DFT results

| Formula | Space group | Functional | Result |
|---|---|---|---|
| BaPd2Si | Pnma | r²SCAN | unscreened plasma energy of free electrons 1.88 eV; least unscreened plasma energy over polarisations 1.49 eV; lowest plasmon 11.35 eV; plasmonic quality −ε1/ε2 at 633 nm 0.16; sunlight absorbed by an opaque piece 49 %; daylight through a 10 nm film 37 % |
| orthorhombic AlRu2Sc8 | Imm2, orthorhombic | r²SCAN | unscreened plasma energy of free electrons 1.78 eV; least unscreened plasma energy over polarisations 1.28 eV; lowest plasmon 13.08 eV; sunlight absorbed by an opaque piece 47 %; daylight through a 10 nm film 22 %; width of hyperbolic range 0.00 eV |
| tetragonal Au4PtPd4 | I4/mmm, tetragonal | r²SCAN | unscreened plasma energy of free electrons 5.93 eV; least unscreened plasma energy over polarisations 5.78 eV; plasmonic quality −ε1/ε2 at 633 nm 0.65; sunlight absorbed by an opaque piece 31 %; daylight through a 10 nm film 28 %; width of hyperbolic range 0.00 eV |
| orthorhombic PtRhFe | Cmcm, orthorhombic | r²SCAN | unscreened plasma energy of free electrons 4.72 eV; least unscreened plasma energy over polarisations 3.75 eV; plasmonic quality −ε1/ε2 at 633 nm 0.30; sunlight absorbed by an opaque piece 32 %; daylight through a 10 nm film 12 %; width of hyperbolic range 0.00 eV |
| ScRu3Ga2 | Cmmm | r²SCAN | unscreened plasma energy of free electrons 4.56 eV; least unscreened plasma energy over polarisations 3.84 eV; lowest plasmon 12.93 eV; sunlight absorbed by an opaque piece 46 %; daylight through a 10 nm film 31 %; width of hyperbolic range 0.00 eV |
| hexagonal Zn3Ag2La | P6/mmm, hexagonal | r²SCAN | unscreened plasma energy of free electrons 5.10 eV; least unscreened plasma energy over polarisations 5.00 eV; lowest plasmon 11.27 eV; plasmonic quality −ε1/ε2 at 633 nm 0.33; sunlight absorbed by an opaque piece 34 %; daylight through a 10 nm film 27 % |
| monoclinic In4Ni3 | C2/m, monoclinic | r²SCAN | unscreened plasma energy of free electrons 5.48 eV; least unscreened plasma energy over polarisations 4.74 eV; lowest plasmon 12.46 eV; plasmonic quality −ε1/ε2 at 633 nm 0.31; sunlight absorbed by an opaque piece 36 %; daylight through a 10 nm film 30 % |
| Rh4PdPt4 | I4/mmm | r²SCAN | unscreened plasma energy of free electrons 6.27 eV; least unscreened plasma energy over polarisations 6.16 eV; plasmonic quality −ε1/ε2 at 633 nm 0.93; sunlight absorbed by an opaque piece 21 %; daylight through a 10 nm film 14 %; width of hyperbolic range 0.00 eV |
| orthorhombic Pd2NiAs2 | Ibam, orthorhombic | r²SCAN | unscreened plasma energy of free electrons 4.58 eV; least unscreened plasma energy over polarisations 3.75 eV; lowest plasmon 18.18 eV; plasmonic quality −ε1/ε2 at 633 nm 0.18; sunlight absorbed by an opaque piece 37 %; daylight through a 10 nm film 20 % |
| rhombohedral RhCo3Zr4 | R-3m, rhombohedral | r²SCAN | unscreened plasma energy of free electrons 4.11 eV; lowest plasmon 13.75 eV; sunlight absorbed by an opaque piece 46 %; daylight through a 10 nm film 27 %; width of hyperbolic range 0.00 eV; mean interband ε2 from 800 to 2500 nm 26 |
| tetragonal Zr8C4O | P-4m2, tetragonal | r²SCAN | unscreened plasma energy of free electrons 3.09 eV; least unscreened plasma energy over polarisations 2.90 eV; lowest plasmon 17.35 eV; sunlight absorbed by an opaque piece 49 %; daylight through a 10 nm film 35 %; width of hyperbolic range 0.00 eV |
| tetragonal Zn3TiHf2 | P4/mmm, tetragonal | r²SCAN | unscreened plasma energy of free electrons 2.20 eV; least unscreened plasma energy over polarisations 2.08 eV; lowest plasmon 15.87 eV; sunlight absorbed by an opaque piece 44 %; daylight through a 10 nm film 21 %; width of hyperbolic range 0.00 eV |
| hexagonal InAuTi | P6_3/mmc, hexagonal | r²SCAN | unscreened plasma energy of free electrons 3.24 eV; lowest plasmon 12.43 eV; sunlight absorbed by an opaque piece 47 %; daylight through a 10 nm film 29 %; width of hyperbolic range 0.00 eV; mean interband ε2 from 800 to 2500 nm 36 |
| orthorhombic SnNb | Cmcm, orthorhombic | r²SCAN | unscreened plasma energy of free electrons 2.80 eV; least unscreened plasma energy over polarisations 1.63 eV; lowest plasmon 17.48 eV; sunlight absorbed by an opaque piece 46 %; daylight through a 10 nm film 21 %; width of hyperbolic range 0.00 eV |
| monoclinic In3Pt2MgBa2 | Cm, monoclinic | r²SCAN | unscreened plasma energy of free electrons 3.20 eV; least unscreened plasma energy over polarisations 2.70 eV; lowest plasmon 10.69 eV; plasmonic quality −ε1/ε2 at 633 nm 0.09; sunlight absorbed by an opaque piece 44 %; daylight through a 10 nm film 32 % |
| SrScPt2Zn2 | P-3m1 | r²SCAN | unscreened plasma energy of free electrons 4.77 eV; least unscreened plasma energy over polarisations 2.80 eV; lowest plasmon 11.57 eV; plasmonic quality −ε1/ε2 at 633 nm 0.21; sunlight absorbed by an opaque piece 41 %; daylight through a 10 nm film 34 % |
| rhombohedral In2Zn15Sr2 | R-3m, rhombohedral | r²SCAN | unscreened plasma energy of free electrons 4.26 eV; least unscreened plasma energy over polarisations 4.19 eV; lowest plasmon 11.66 eV; plasmonic quality −ε1/ε2 at 633 nm 0.48; sunlight absorbed by an opaque piece 27 %; daylight through a 10 nm film 11 % |
| tetragonal ZnCu6Pt | P4/mmm, tetragonal | r²SCAN | unscreened plasma energy of free electrons 6.16 eV; least unscreened plasma energy over polarisations 6.03 eV; plasmonic quality −ε1/ε2 at 633 nm 1.0; sunlight absorbed by an opaque piece 25 %; daylight through a 10 nm film 32 %; width of hyperbolic range 0.00 eV |
| V2Fe3Zn | P4/mmm | r²SCAN | unscreened plasma energy of free electrons 2.89 eV; least unscreened plasma energy over polarisations 1.68 eV; lowest plasmon 15.06 eV; sunlight absorbed by an opaque piece 41 %; daylight through a 10 nm film 18 %; width of hyperbolic range 0.00 eV |
| tetragonal Pd4SrTe2 | P4_2/mnm, tetragonal | r²SCAN | unscreened plasma energy of free electrons 3.11 eV; least unscreened plasma energy over polarisations 1.83 eV; lowest plasmon 12.88 eV; sunlight absorbed by an opaque piece 50 %; daylight through a 10 nm film 31 %; width of hyperbolic range 0.27 eV |
| hexagonal Ti4C2SbTe | P-6m2, hexagonal | r²SCAN | unscreened plasma energy of free electrons 3.87 eV; least unscreened plasma energy over polarisations 2.93 eV; lowest plasmon 19.43 eV; plasmonic quality −ε1/ε2 at 633 nm 0.14; sunlight absorbed by an opaque piece 44 %; daylight through a 10 nm film 34 % |
| monoclinic Ir2Zr3Y2 | C2/m, monoclinic | r²SCAN | unscreened plasma energy of free electrons 3.11 eV; least unscreened plasma energy over polarisations 2.44 eV; lowest plasmon 13.74 eV; plasmonic quality −ε1/ε2 at 633 nm 0.00; sunlight absorbed by an opaque piece 42 %; daylight through a 10 nm film 26 % |
| trigonal GaHf3CN | P-3m1, trigonal | r²SCAN | unscreened plasma energy of free electrons 3.24 eV; least unscreened plasma energy over polarisations 1.93 eV; lowest plasmon 17.99 eV; sunlight absorbed by an opaque piece 44 %; daylight through a 10 nm film 22 %; width of hyperbolic range 0.00 eV |
| cubic PtMo6Ge | Pm-3, cubic | r²SCAN | unscreened plasma energy of free electrons 3.48 eV; lowest plasmon 18.22 eV; sunlight absorbed by an opaque piece 34 %; daylight through a 10 nm film 10 %; mean interband ε2 from 800 to 2500 nm 67 |
| orthorhombic SnAgLa4O | Cmcm, orthorhombic | r²SCAN | unscreened plasma energy of free electrons 1.69 eV; least unscreened plasma energy over polarisations 1.55 eV; lowest plasmon 8.68 eV; plasmonic quality −ε1/ε2 at 633 nm 0.15; sunlight absorbed by an opaque piece 48 %; daylight through a 10 nm film 37 % |
| LiNb2B6 | P6/mmm | r²SCAN | unscreened plasma energy of free electrons 4.84 eV; least unscreened plasma energy over polarisations 3.98 eV; lowest plasmon 22.97 eV; sunlight absorbed by an opaque piece 43 %; daylight through a 10 nm film 23 %; width of hyperbolic range 0.00 eV |
| NiAs-type CrSb | P63/mmc | r²SCAN | unscreened plasma energy of free electrons 2.99 eV; least unscreened plasma energy over polarisations 2.92 eV; lowest plasmon 17.11 eV; sunlight absorbed by an opaque piece 50 %; daylight through a 10 nm film 22 %; width of hyperbolic range 0.00 eV |
| rhombohedral La2NF | R-3m, rhombohedral | r²SCAN | unscreened plasma energy of free electrons 4.21 eV; least unscreened plasma energy over polarisations 2.63 eV; lowest plasmon 2.68 eV; width of clear window above plasmon 0.00 eV; plasmonic quality −ε1/ε2 at 633 nm 1.4; sunlight absorbed by an opaque piece 38 % |
| tetragonal Au3Ca2 | P4/mbm, tetragonal | r²SCAN | unscreened plasma energy of free electrons 4.69 eV; least unscreened plasma energy over polarisations 4.45 eV; lowest plasmon 10.50 eV; plasmonic quality −ε1/ε2 at 633 nm 0.91; sunlight absorbed by an opaque piece 36 %; daylight through a 10 nm film 37 % |
| Mg2TaNb3N6 | C2/m | r²SCAN | unscreened plasma energy of free electrons 1.84 eV; least unscreened plasma energy over polarisations 1.38 eV; lowest plasmon 15.59 eV; plasmonic quality −ε1/ε2 at 633 nm 0.06; sunlight absorbed by an opaque piece 44 %; daylight through a 10 nm film 28 % |
| tetragonal Ni5ScP | P4/mmm, tetragonal | r²SCAN | unscreened plasma energy of free electrons 2.88 eV; least unscreened plasma energy over polarisations 2.75 eV; lowest plasmon 16.43 eV; plasmonic quality −ε1/ε2 at 633 nm 0.18; sunlight absorbed by an opaque piece 42 %; daylight through a 10 nm film 20 % |
| orthorhombic InCd2Ca | Cmcm, orthorhombic | r²SCAN | unscreened plasma energy of free electrons 4.35 eV; least unscreened plasma energy over polarisations 3.54 eV; lowest plasmon 9.61 eV; plasmonic quality −ε1/ε2 at 633 nm 0.16; sunlight absorbed by an opaque piece 37 %; daylight through a 10 nm film 15 % |